First-principles data

compound; space group; system; method; result
Zn7Ir5Sr; #5; neutral V(Ir) (next to 4 Ir and 6 Zn), 26-atom host supercell; r2SCAN+SOC; N(E) within ~0.4 eV of E_F 0.499 states/eV per atom
Sr4Se3Te; #47; -; MACE-MPA-0 (machine-learned potential); cell volume per atom 33 Å3/atom